Computed values

r2SCAN+rVV10 predicts that the cadmium zirconium tin sulfide CdZrSnS4 (#74) has a net spin moment of 0.00 Bohr magnetons per atom.